First-principles data

Q: What does PBE give for hexagonal EuRh3B2 (space group P6/mmm)?
A: The B0 is 193 GPa.

Q: What does r2SCAN give for rhombohedral potassium enneachloroditungstate(III) (K3W2Cl9) (space group R3m)?
A: The largest atomic magnetic moment is 1.10 μB, the μ0M is 0.00 T and the FM stabilisation energy against the most favourable competing order is -207 meV per magnetic atom.

Task: estimate the r2SCAN+U result for La3NdFe4O12 (space group Pm) (remark: 4f moments left out).
Answer: largest atomic magnetic moment 3.93 μB, μ0M 0.00 T and FM stabilisation energy against the most favourable competing order -236 meV per magnetic atom

Q: What does r2SCAN give for KCrO2 (space group P63/mmc)?
A: The frozen-geometry energy gain of ferromagnetic over antiparallel order is -16.3 meV per magnetic atom, the Δ(E_AFM − EFM) per +1% volumetric strain is 2.52 meV per magnetic atom, the FM/AFM ratio of local magnetic moment magnitudes is 1.02, the relative volume excess of the ferromagnetic state over the antiparallel spin state is 0.64 %, the absolute change in the FM–AFM energy difference for a 1% volume increase is 2.52 meV per magnetic atom and the unsigned relative volume change to equalize the energies of the two spin orders is 4.7 %.

Q: What does r2SCAN give for Ba2InPuO6 (space group Fm-3m)?
A: The largest atomic magnetic moment is 2.77 μB, the μ0M is 0.00 T and the FM stabilisation energy against the most favourable competing order is -21 meV per magnetic atom.

Task: estimate the PBE result for rhombohedral PbPtF6 (space group R-3).
Answer: magnetization M 0.00 Bohr magnetons per atom

Task: estimate the r2SCAN+rVV10 result for rhombohedral caesium calcium chloride (CsCaCl3) (space group R-3).
Answer: volumetric mass density 2.71 g/cc and E_coh 4.00 eV per atom
As measured, CsCaCl3 (Pm-3m) has a density of 2.9 g/cm³.

Task: estimate the r2SCAN+rVV10 result for Co2TiO5 (space group Cc).
Answer: formation energy -2.06 eV per atom

Q: What does HSE06 give for LiSr2AlO4 (space group I-4)?
A: The atomic volume is 13.6 A^3/atom.

Q: What does r2SCAN give for orthorhombic Ca2TcAs2 (space group Ibam)?
A: The formation energy is -0.87 eV per atom.

Task: estimate the r2SCAN result for SrMnCu2As2 (space group P4/nmm).
Answer: magnetization M 0.00 Bohr magnetons per atom

Task: estimate the HSE06 result for rhombohedral KSiB3 (space group R-3m).
Answer: theoretical band gap 3.21 eV

Q: What does r2SCAN+rVV10 give for B2SeS (space group P2/m)?
A: The volumetric mass density is 3.62 g/cc, the signed distance to the hull of all other phases (positive above) is 22 meV atom⁻¹ and the E_coh is 4.92 eV per atom.

Task: estimate the r2SCAN+rVV10 result for hexagonal RbCuS (space group P63/mmc).
Answer: formation energy -0.81 eV per atom

Task: estimate the r2SCAN result for MnNiGa (space group P-62m).
Answer: magnetization M 1.32 Bohr magnetons per atom

Task: estimate the HSE06 result for RbNaCdSe2 (space group I-4m2).
Answer: theoretical band gap 2.03 eV

Q: What does PBE give for KCu4S3 (space group P4/mmm)?
A: The volumetric mass density is 4.53 g/cc, the signed distance to the hull of all other phases (positive above) is 34 meV atom⁻¹, the E_coh is 3.43 eV per atom and the total density of states (TDOS) at EF is 0.46 per eV per atom.
As measured, it has a density of 4.565 g/cm³ (tetragonal, X-ray density).

Q: What does PBE give for A15 Nb3Ir?
A: The volumetric mass density is 11.36 g/cc, the signed distance to the hull of all other phases (positive above) is -165 meV atom⁻¹, the E_coh is 7.51 eV per atom and the total density of states (TDOS) at EF is 0.66 per eV per atom.
When it is measured, the density is 11.52 g/cm³.

Q: What does r2SCAN give for rhombohedral Cs2(AsF6)F (space group R-3)?
A: The formation energy is -2.63 eV per atom.

Task: estimate the r2SCAN result for orthorhombic Cs2KU2Si4O14 (space group Cmmm) (remark: the magnetic order is undecided).
Answer: magnetization M 0.13 Bohr magnetons per atom

Q: What does r2SCAN give for Rb3Mo2Cl9 (space group R3m)?
A: The magnetization M is 0.43 Bohr magnetons per atom.

Task: estimate the r2SCANh result for LiMnO2 (space group Pmmn).
Answer: magnetization M 0.00 Bohr magnetons per atom

Q: What does HSE06 give for tetragonal TlHgF2 (space group I4/mmm)?
A: The theoretical band gap is 2.57 eV.

Task: estimate the r2SCAN+rVV10 result for trigonal Y2NBr2 (space group P-3m1).
Answer: volumetric mass density 5.25 g/cc, signed distance to the hull of all other phases (positive above) -17 meV atom⁻¹, E_coh 5.29 eV per atom and total density of states (TDOS) at EF 0.29 per eV per atom

Task: estimate the r2SCAN result for cubic Ir3H8 (space group Pm-3m).
Answer: atomic volume 7.0 A^3/atom

Q: What does r2SCAN give for Ti2VAl (space group Fm-3m)?
A: The formation energy is -0.27 eV per atom.

Task: estimate the a study of an altermagnet's splitting in HSE06 (with r2SCAN+U's k-mesh correction) result for tetragonal ferrous oxide (FeO) (space group P42/mmc) (remark: from a coarse k-mesh).
Answer: HSE06 mean altermagnetic band splitting 0.903 eV

Task: estimate the r2SCAN+U result for orthorhombic Fe3O5 (space group Cmcm).
Answer: volumetric mass density 4.54 g/cc, signed distance to the hull of all other phases (positive above) 88 meV atom⁻¹ and total density of states (TDOS) at EF 0.07 per eV per atom

Q: What does r2SCAN+U give for monoclinic K2NaMnBr6 (space group P21/c)?
A: The formation energy is -1.51 eV per atom.

Q: What does PBEsol give for triclinic Na3ZnMnO5 (space group P1)?
A: The volumetric mass density is 3.23 g/cc.

Task: estimate the DD-r2SCANH with spin-orbit coupling result for LaSeBr (space group Pbca).
Answer: theoretical band gap 3.69 eV

Q: What does r2SCAN give for hexagonal TiPdGe (space group P-62m)?
A: The formation energy is -0.70 eV per atom.